Task: estimate the r²SCAN result for an O atom (bonded to 3 In; 3.66 Å from the defect) at an O vacancy holding one H (charge -1; as H on metal; the missing O was bonded to 1 In, 1 Ga and 1 Zn; nearest metals Zn at 1.8 Å, In at 1.8 Å, In at 2.8 Å, In at 2.9 Å and Ga at 3.1 Å) in amorphous In-Ga-Zn oxide (In:Ga:Zn = 4:2:3) (remark: not checked against measurements; a learned potential made the glass; metals trap two of the electrons, and in HSE06 such forms are almost never as stable as charge +1; without the cell's charged background, about 0.2 eV higher per unit of positive charge; with the core hole its sign may differ).
Answer: initial-state chemical shift of the O 1s binding energy from its mean in the defect-free film -0.64 eV and ΔEB(O 1s, initial state) with respect to the same site in the defect-free cell -0.27 eV

Q: What does r²SCAN give for an O atom (of a hydroxyl; neighbours Ga at 1.88 Å (which has 4 O), Zn at 2.09 Å (4 O), Zn at 2.12 Å (5 O); H at 0.976 Å; 0.98 Å from the defect) at interstitial H (charge +1; as a hydroxyl; nearest metals Ga at 2.3 Å, Zn at 2.6 Å, Zn at 2.7 Å, Ga at 2.9 Å and In at 3.1 Å) in InGaZnO4 in a low-density amorphous state at 5.53 g/cm³ (remark: not checked against measurements; a learned potential made the glass; without the cell's charged background, about 0.2 eV higher per unit of positive charge; with the core hole its sign may differ)?
A: The initial-state chemical shift of the O 1s binding energy from its mean in the defect-free film is 1.78 eV and the ΔEB(O 1s, initial state) with respect to the same site in the defect-free cell is 2.37 eV.

Task: estimate the r²SCAN result for an O atom (bonded to 1 In and 3 Zn; 3.56 Å from the defect) at interstitial H (charge -1; as H on metal; nearest metals Zn at 1.6 Å, In at 1.9 Å, Zn at 2.4 Å, Zn at 2.7 Å and In at 2.8 Å) in amorphous In-Zn-O with In:Zn = 1:1 (remark: not checked against measurements; a learned potential made the glass; usually not the lowest form at this charge; without the cell's charged background, about 0.2 eV higher per unit of positive charge; with the core hole its sign may differ).
Answer: initial-state chemical shift of the O 1s binding energy from its mean in the defect-free film 0.15 eV and ΔEB(O 1s, initial state) with respect to the same site in the defect-free cell 0.29 eV

Q: What does r²SCAN give for an O atom (bonded to 2 Ga and 1 Zn; 3.00 Å from the defect) at an O vacancy (charge 0; the missing O was bonded to 1 In, 2 Ga and 1 Zn; nearest metals Ga at 1.7 Å, Ga at 1.7 Å, Zn at 1.8 Å, In at 2.7 Å and Ga at 3.2 Å) in non-crystalline In–Ga–Zn oxide with [In]:[Ga]:[Zn] = 1:3:6 (remark: not checked against measurements; a learned potential made the glass; with the core hole its sign may differ)?
A: The initial-state chemical shift of the O 1s binding energy from its mean in the defect-free film is 0.00 eV and the ΔEB(O 1s, initial state) with respect to the same site in the defect-free cell is -0.10 eV.

Q: What does r²SCAN give for an O atom (bonded to 2 In, 1 Ga and 1 Zn; 3.97 Å from the defect) at interstitial H (charge +1; as a hydroxyl; nearest metals Zn at 2.4 Å, Zn at 2.6 Å, In at 2.7 Å, In at 2.9 Å and Zn at 3.0 Å) in non-crystalline In–Ga–Zn oxide with [In]:[Ga]:[Zn] = 5:1:6 (remark: not checked against measurements; a learned potential made the glass; without the cell's charged background, about 0.2 eV higher per unit of positive charge; with the core hole its sign may differ)?
A: The initial-state chemical shift of the O 1s binding energy from its mean in the defect-free film is -0.05 eV and the ΔEB(O 1s, initial state) with respect to the same site in the defect-free cell is 0.10 eV.

Task: estimate the r²SCAN result for an O atom (bonded to 1 In, 1 Ga and 2 Zn; 3.54 Å from the defect) at an O vacancy (charge +2; the missing O was bonded to 3 Ga; nearest metals Ga at 2.0 Å, Ga at 2.1 Å, Ga at 2.2 Å, Ga at 2.9 Å and Ga at 3.5 Å) in non-crystalline In–Ga–Zn oxide with [In]:[Ga]:[Zn] = 1:4:1 (remark: not checked against measurements; a learned potential made the glass; includes a lasting rearrangement of the glass; without the cell's charged background, about 0.2 eV higher per unit of positive charge; with the core hole its sign may differ).
Answer: initial-state chemical shift of the O 1s binding energy from its mean in the defect-free film 0.24 eV and ΔEB(O 1s, initial state) with respect to the same site in the defect-free cell 0.38 eV

Task: estimate the r²SCAN result for an O atom (of a hydroxyl; neighbours Ga at 1.87 Å (which has 4 O), Ga at 2.06 Å (5 O); H at 0.972 Å; 0.97 Å from the defect) at interstitial H (charge +1; as a hydroxyl; nearest metals Ga at 2.4 Å, Ga at 2.4 Å, Ga at 2.9 Å, Ga at 3.1 Å and Ga at 3.7 Å) in amorphous Ga-Zn-O with Ga:Zn = 1:1 (remark: not checked against measurements; a learned potential made the glass; without the cell's charged background, about 0.2 eV higher per unit of positive charge; with the core hole its sign may differ).
Answer: initial-state chemical shift of the O 1s binding energy from its mean in the defect-free film 0.89 eV and ΔEB(O 1s, initial state) with respect to the same site in the defect-free cell 1.10 eV

Q: What does r²SCAN give for an O atom (bonded to 3 In; 2.96 Å from the defect) at an O vacancy holding two H (charge 0; as two H on metals; the missing O was bonded to 3 In and 1 Ga; nearest metals Ga at 1.9 Å, In at 2.3 Å, In at 2.6 Å, In at 2.6 Å and Ga at 3.3 Å) in non-crystalline In–Ga–Zn oxide with [In]:[Ga]:[Zn] = 2:1:2 (remark: not checked against measurements; a learned potential made the glass; with the core hole its sign may differ)?
A: The initial-state chemical shift of the O 1s binding energy from its mean in the defect-free film is -0.10 eV and the ΔEB(O 1s, initial state) with respect to the same site in the defect-free cell is 0.05 eV.

Task: estimate the r²SCAN result for an O atom (bonded to 4 In; 3.74 Å from the defect) at an O vacancy (charge +2; the missing O was bonded to 3 In and 1 Zn; nearest metals Zn at 1.9 Å, In at 2.3 Å, In at 2.6 Å, In at 2.7 Å and In at 3.2 Å) in amorphous In-Zn-O with In:Zn = 2:1 (remark: not checked against measurements; a learned potential made the glass; without the cell's charged background, about 0.2 eV higher per unit of positive charge; with the core hole its sign may differ).
Answer: initial-state chemical shift of the O 1s binding energy from its mean in the defect-free film 0.24 eV and ΔEB(O 1s, initial state) with respect to the same site in the defect-free cell 0.40 eV

Q: What does r²SCAN give for an O atom (bonded to 1 In, 2 Ga and 1 Zn; 3.41 Å from the defect) at an O vacancy (charge 0; the missing O was bonded to 2 In and 1 Ga; nearest metals In at 2.0 Å, In at 2.4 Å, Ga at 2.6 Å, Zn at 3.1 Å and In at 3.8 Å) in non-crystalline In–Ga–Zn oxide with [In]:[Ga]:[Zn] = 1:1:2 (remark: not checked against measurements; a learned potential made the glass; with the core hole its sign may differ)?
A: The initial-state chemical shift of the O 1s binding energy from its mean in the defect-free film is 0.73 eV and the ΔEB(O 1s, initial state) with respect to the same site in the defect-free cell is 0.14 eV.

Q: What does r²SCAN give for an O atom (bonded to 2 In and 1 Ga; 2.93 Å from the defect) at interstitial H (charge -1; as a hydroxyl; nearest metals Zn at 2.5 Å, In at 2.7 Å, Zn at 2.7 Å, In at 3.0 Å and Ga at 3.1 Å) in non-crystalline In–Ga–Zn oxide with [In]:[Ga]:[Zn] = 2:2:1 (remark: not checked against measurements; a learned potential made the glass; metals trap two of the electrons, and in HSE06 such forms are almost never as stable as charge +1; without the cell's charged background, about 0.2 eV higher per unit of positive charge; with the core hole its sign may differ)?
A: The initial-state chemical shift of the O 1s binding energy from its mean in the defect-free film is 0.15 eV and the ΔEB(O 1s, initial state) with respect to the same site in the defect-free cell is -0.14 eV.

Task: estimate the r²SCAN result for an O atom (bonded to 2 In and 1 Ga; 2.96 Å from the defect) at an O vacancy holding one H (charge +1; as H on metal; the missing O was bonded to 2 In, 1 Ga and 1 Zn; nearest metals In at 2.1 Å, In at 2.3 Å, Ga at 2.3 Å, Zn at 3.0 Å and Zn at 3.4 Å) in non-crystalline In–Ga–Zn oxide with [In]:[Ga]:[Zn] = 2:1:3 (remark: not checked against measurements; a learned potential made the glass; without the cell's charged background, about 0.2 eV higher per unit of positive charge; with the core hole its sign may differ).
Answer: initial-state chemical shift of the O 1s binding energy from its mean in the defect-free film -0.30 eV and ΔEB(O 1s, initial state) with respect to the same site in the defect-free cell 0.08 eV